First-principles data

At the rev-vdW-DF2 level, In4AgZr5 (#123) (remark: doubtful: it includes the strain energy of another functional's geometry) shows an E_f of -0.30 eV per atom.
At the vdW-DF-cx level, Nb5C2 (#15) (remark: doubtful: it includes the strain energy of another functional's geometry) shows an E_f of -0.40 eV per atom.
According to DFT-PBEsol, MgGaAlSe2S2 (C2) has an E_f of -0.95 eV per atom.
At the PET-OMat-S (machine-learned potential) level, Mn5Ge3 (#229) shows an E_f of -0.04 eV per atom.
At the DFT-PBEsol level, BaIrGe (P4/nmm) shows an E_f of -0.60 eV per atom.
At the PET-MAD-S 1.6 (machine-learned potential) level, ordered Mg0.25Zn0.75Rh (#166) shows an E_f of -0.46 eV per atom.
According to PET-OMat-S (machine-learned potential), YbCsS2 (#166) has an E_f of -1.84 eV per atom.
At the r2SCAN+rVV10 level, Ba2CoB2O6 (C2/m) (remark: not the ground state; doubtful: it includes the strain energy of another functional's geometry) shows an E_f of -2.69 eV per atom.
At the DFT (r2SCAN) level, AgPdSrAs2 (#129) shows an E_f of -0.73 eV per atom.
At the hybrid DFT (HSE06) level, Pt5Ru3 (#123) (remark: doubtful: it includes the strain energy of another functional's geometry) shows an E_f of 0.04 eV per atom.
At the DFT (r2SCAN) level, Ga2Au4Y3 (#12) shows an E_f of -0.90 eV per atom.
According to DFT (r2SCAN), a sheet of AgP2VS6 (remark: not the ground state) has an E_f of -0.53 eV per atom.
According to DFT (LDA), NbScSi (#129) (remark: doubtful: it includes the strain energy of another functional's geometry) has an E_f of -0.66 eV per atom.
At the MS1 level, Ca2AgIn (Pmma) (remark: doubtful: it includes the strain energy of another functional's geometry) shows an E_f of -0.40 eV per atom.
According to HSE06+D3(BJ), hafnium triselenide (#11) has an E_f of -1.21 eV per atom.
According to rev-vdW-DF2, GaInTeS (#6) has an E_f of -0.42 eV per atom.